Calculated properties

- Mg at a Σ = 19 (116)[1-10] symmetric tilt GB in body-centred cubic Mo, Mo substitutional site, 3.1 Å off the boundary plane, 1 solute/0.61 nm²: DFT-r2SCAN (remark: this method missed its lab check) E_seg relative to a substitutional site in bulk Mo (negative if bound) -0.36 eV
- amorphous In-Ga-Zn oxide (In:Ga:Zn = 2:1:2), O atom (neighbours Ga at 1.93 Å (which has 4 O), Ga at 1.95 Å (3 O), Zn at 2.01 Å (4 O), In at 2.55 Å (6 O); 3.16 Å from the defect) at interstitial H (charge -1; as H on metal; nearest metals Ga at 1.6 Å, Ga at 1.9 Å, Zn at 3.1 Å, In at 3.1 Å and Ga at 3.4 Å): DFT-r2SCAN (remark: not checked against measurements; a learned potential made the glass; usually not the lowest form at this charge; includes a lasting rearrangement of the glass; without the cell's charged background, about 0.2 eV higher per unit of positive charge; with the core hole its sign may differ) ΔEB(O 1s, initial state) with respect to the pristine-film O average 0.83 eV, initial-state O 1s core-level binding energy shift relative to the same atom in the defect-free structure 1.10 eV